Compound  System  Method  Remark  Result
a-InGaO (In:Ga = 2:1)  O atom (bonded to 3 In and 1 Ga; 2.76 Å from the defect) at an O vacancy (charge 0; the missing O was bonded to 3 In; nearest metals In at 1.6 Å, In at 1.9 Å, In at 2.3 Å, In at 3.3 Å and In at 3.5 Å)  DFT-r2SCAN  such values missed their lab check; a learned potential made the glass  C_Q(¹⁷O) -2.38 MHz; electric-field-gradient (EFG) asymmetry η 0.30
amorphous In-Zn oxide (In:Zn = 1:5)  O atom (bonded to 1 In and 3 Zn at 1.89 to 2.16 Å), defect-free, quenched sample 4  HSE06 on r²SCAN geometries  such values missed their lab check; a learned potential made the glass  C_Q(¹⁷O) 2.36 MHz
amorphous oxide with a metal composition of In:Ga:Zn = 1:3:6  O atom (neighbours Zn at 1.90 Å (which has 4 O), Zn at 1.97 Å (4 O), Zn at 2.00 Å (4 O), Zn at 2.09 Å (5 O); 3.06 Å from the defect) at an O vacancy with one H 4.0 Å away (charge -1; as H on metal; the missing O was bonded to 2 Ga and 2 Zn; the metals nearest to the vacant site are Ga at 1.3 Å, Zn at 1.8 Å, Zn at 2.0 Å, Zn at 3.1 Å and Ga at 3.6 Å)  HSE06 on r²SCAN geometries  such values missed their lab check; a learned potential made the glass; metals trap two of the electrons, and in HSE06 such forms are almost never as stable as charge +1; includes a lasting rearrangement of the glass  C_Q(¹⁷O) 2.12 MHz; electric-field-gradient (EFG) asymmetry η 0.17
a-GaZnO (Ga:Zn = 1:5)  O atom (bonded to 1 Ga and 3 Zn; 3.11 Å from the defect) at an O vacancy holding one H (charge +1; as H on metal; the missing O was bonded to 1 Ga and 3 Zn; nearest metals Zn at 1.7 Å, Zn at 2.1 Å, Zn at 2.2 Å, Ga at 3.0 Å and Zn at 3.4 Å)  HSE06 on r²SCAN geometries  such values missed their lab check; a learned potential made the glass  C_Q(¹⁷O) 2.26 MHz
amorphous Ga-Zn oxide (Ga:Zn = 2:1)  O atom (bonded to 2 Ga and 1 Zn; 2.62 Å from the defect) at an O vacancy holding one H (charge +1; as H on metal; the missing O was bonded to 2 Ga and 1 Zn; nearest metals Ga at 2.1 Å, Zn at 2.4 Å, Ga at 2.5 Å, Ga at 2.6 Å and Zn at 3.2 Å)  DFT-r2SCAN  such values missed their lab check; a learned potential made the glass  C_Q(¹⁷O) 5.24 MHz; electric-field-gradient (EFG) asymmetry η 0.41
amorphous oxide with a metal composition of In:Ga:Zn = 2:3:1  O atom (bonded to 1 In and 2 Ga; 2.73 Å from the defect) (the higher in coupling of 2 such) at an O vacancy holding two H (charge +2; as one H on metal and a hydroxyl; the missing O was bonded to 1 In, 2 Ga and 1 Zn; nearest metals Ga at 1.8 Å, Ga at 2.3 Å, In at 2.4 Å, Zn at 2.8 Å and Ga at 3.4 Å)  HSE06 on r²SCAN geometries  such values missed their lab check; a learned potential made the glass  C_Q(¹⁷O) 4.46 MHz
amorphous Ga-Zn oxide (Ga:Zn = 5:1)  O atom (bonded to 2 Ga and 1 Zn at 1.83 to 1.94 Å), defect-free, quenched sample 7  HSE06 on r²SCAN geometries  such values missed their lab check; a learned potential made the glass  C_Q(¹⁷O) 6.68 MHz
amorphous oxide with a metal composition of In:Ga:Zn = 5:1:6  O atom (bonded to 1 In and 3 Zn; 3.08 Å from the defect) at an O vacancy (charge 0; the missing O was bonded to 3 In and 1 Zn; nearest metals Zn at 1.6 Å, In at 2.1 Å, In at 2.3 Å, In at 2.8 Å and In at 2.9 Å)  DFT-r2SCAN  such values missed their lab check; a learned potential made the glass  C_Q(¹⁷O) -2.63 MHz; electric-field-gradient (EFG) asymmetry η 0.52
a-InZnO (In:Zn = 2:1)  O atom (bonded to 4 In at 2.17 to 2.41 Å), quenched structure 8, no defects  DFT-r2SCAN  such values missed their lab check; a learned potential made the glass; the sign means little, as η is near 1  C_Q(¹⁷O) 2.17 MHz; electric-field-gradient (EFG) asymmetry η 0.94
amorphous Ga$_{2}$O$_{3}$  O atom (bonded to 3 Ga; 2.65 Å from the defect) (the higher in coupling of 2 such) at an O vacancy holding one H (charge +1; as H on metal; the missing O was bonded to 3 Ga; nearest metals Ga at 1.9 Å, Ga at 1.9 Å, Ga at 2.2 Å, Ga at 3.2 Å and Ga at 3.4 Å)  LAK on r²SCAN geometries  such values missed their lab check; a learned potential made the glass  C_Q(¹⁷O) 6.91 MHz
amorphous oxide with a metal composition of In:Ga:Zn = 2:1:2  O atom (bonded to 1 In and 2 Ga; to 2 In and 2 Ga without the defect; 3.69 Å from the defect) at interstitial H (charge -1; as H on metal; nearest metals In at 1.8 Å, In at 2.2 Å, Ga at 2.7 Å, Zn at 2.8 Å and Ga at 2.9 Å)  LAK on r²SCAN geometries  such values missed their lab check; a learned potential made the glass; usually not the lowest form at this charge  C_Q(¹⁷O) 5.06 MHz
amorphous In-Ga-Zn oxide (In:Ga:Zn = 3:1:1)  O atom (bonded to 4 In; 2.65 Å from the defect) at an O vacancy holding one H (charge -1; as H on metal; the missing O was bonded to 2 In and 2 Zn; nearest metals Zn at 1.7 Å, In at 1.9 Å, Zn at 2.2 Å, In at 2.4 Å and Zn at 3.3 Å)  LAK on r²SCAN geometries  such values missed their lab check; a learned potential made the glass; it may ionize in a larger cell; metals trap two of the electrons, and in HSE06 such forms are almost never as stable as charge +1  C_Q(¹⁷O) 3.36 MHz
a-GaZnO (Ga:Zn = 1:1)  O atom (bonded to 3 Ga; 2.85 Å from the defect) at an O vacancy holding one H (charge +1; as H on metal; the missing O was bonded to 2 Ga and 1 Zn; nearest metals Ga at 1.6 Å, Ga at 2.0 Å, Zn at 2.5 Å, Zn at 3.1 Å and Zn at 3.3 Å)  HSE06 on r²SCAN geometries  such values missed their lab check; a learned potential made the glass  C_Q(¹⁷O) 6.34 MHz
amorphous oxide with a metal composition of In:Ga:Zn = 3:2:1  O atom (bonded to 1 In and 2 Ga at 1.91 to 2.29 Å), quenched structure 4, no defects  HSE06 on r²SCAN geometries  such values missed their lab check; a learned potential made the glass; the sign means little, as η is near 1  C_Q(¹⁷O) 4.64 MHz
amorphous oxide with a metal composition of In:Ga:Zn = 1:3:2  O atom (bonded to 2 Ga and 1 Zn; 2.87 Å from the defect) at an O vacancy holding two H (charge 0; as two H on metals; the missing O was bonded to 1 Ga and 3 Zn; nearest metals Zn at 1.7 Å, Zn at 2.0 Å, Ga at 2.3 Å, Zn at 2.9 Å and Ga at 3.2 Å)  DFT-r2SCAN  such values missed their lab check; a learned potential made the glass  C_Q(¹⁷O) 4.00 MHz; electric-field-gradient (EFG) asymmetry η 0.81
amorphous oxide with a metal composition of In:Ga:Zn = 1:4:1  O atom (bonded to 1 In, 1 Ga and 1 Zn; 3.51 Å from the defect) at an O vacancy (charge +2; the missing O was bonded to 2 Ga and 1 Zn; nearest metals Ga at 2.0 Å, Ga at 2.3 Å, Ga at 2.6 Å, Zn at 2.7 Å and In at 3.4 Å)  DFT-r2SCAN  such values missed their lab check; a learned potential made the glass; includes a lasting rearrangement of the glass  C_Q(¹⁷O) -3.42 MHz; electric-field-gradient (EFG) asymmetry η 0.86
amorphous In-Ga oxide (In:Ga = 1:2)  O atom (bonded to 2 In and 2 Ga at 1.85 to 2.26 Å), defect-free, quenched sample 8  HSE06 on r²SCAN geometries  such values missed their lab check; a learned potential made the glass  C_Q(¹⁷O) 3.11 MHz
a-InGaO (In:Ga = 1:5)  O atom (bonded to 1 In and 2 Ga at 1.84 to 2.14 Å) (the higher in coupling of 2 such), quenched structure 3, no defects  HSE06 on r²SCAN geometries  such values missed their lab check; a learned potential made the glass  C_Q(¹⁷O) 6.06 MHz
amorphous oxide with a metal composition of In:Ga:Zn = 2:1:3  O atom (bonded to 1 In, 1 Ga and 1 Zn at 1.89 to 2.12 Å), quenched structure 7, no defects  HSE06 on r²SCAN geometries  such values missed their lab check; a learned potential made the glass  C_Q(¹⁷O) 6.15 MHz
amorphous oxide with a metal composition of In:Ga:Zn = 1:1:4  O atom (bonded to 1 In, 2 Ga and 1 Zn; to 1 In, 1 Ga and 1 Zn without the defect; 3.76 Å from the defect) at an O vacancy (charge +2; the missing O was bonded to 1 In, 1 Ga and 2 Zn; nearest metals Zn at 2.6 Å, In at 2.6 Å, Ga at 2.7 Å, Zn at 2.8 Å and Ga at 3.2 Å)  DFT-r2SCAN  such values missed their lab check; a learned potential made the glass  C_Q(¹⁷O) -2.54 MHz; electric-field-gradient (EFG) asymmetry η 0.40
amorphous In-Ga oxide (In:Ga = 1:1)  O atom (bonded to 2 In and 1 Ga; 3.47 Å from the defect) at interstitial H (charge +1; as a hydroxyl; nearest metals In at 2.5 Å, Ga at 2.5 Å, Ga at 2.7 Å, Ga at 3.1 Å and Ga at 3.1 Å)  HSE06 on r²SCAN geometries  such values missed their lab check; a learned potential made the glass; includes a lasting rearrangement of the glass  C_Q(¹⁷O) 5.20 MHz
a-InZnO (In:Zn = 5:1)  O atom (bonded to 3 In and 1 Zn at 1.97 to 2.22 Å), quenched structure 7, no defects  HSE06 on r²SCAN geometries  such values missed their lab check; a learned potential made the glass  C_Q(¹⁷O) -1.76 MHz
a-InZnO (In:Zn = 1:2)  O atom (of a hydroxyl; neighbours Zn at 1.99 Å (which has 4 O), Zn at 2.14 Å (5 O), In at 2.39 Å (6 O); H at 0.975 Å; 0.97 Å from the defect) at interstitial H (charge -1; as a hydroxyl; nearest metals Zn at 2.4 Å, In at 2.5 Å, Zn at 2.6 Å, In at 2.7 Å and Zn at 2.7 Å)  HSE06 on r²SCAN geometries  such values missed their lab check; a learned potential made the glass; it may ionize in a larger cell; metals trap two of the electrons, and in HSE06 such forms are almost never as stable as charge +1  C_Q(¹⁷O) -6.37 MHz; electric-field-gradient (EFG) asymmetry η 0.18
amorphous oxide with a metal composition of In:Ga:Zn = 4:1:1  O atom (bonded to 4 In; 3.62 Å from the defect) at an O vacancy (charge 0; the missing O was bonded to 4 In; nearest metals In at 2.0 Å, In at 2.1 Å, In at 2.5 Å, In at 2.7 Å and Ga at 3.4 Å)  LAK on r²SCAN geometries  such values missed their lab check; a learned potential made the glass  C_Q(¹⁷O) 2.14 MHz